Calculated properties

1. CoNi3Si8 [Pm-3m], (110) biaxial strain, ε = +1.6%: SevenNet-0 (machine-learned potential) E(ε) − E(0) 2.615 meV/atom, mean in-plane stress σ∥ (positive = tensile) 2.004 GPa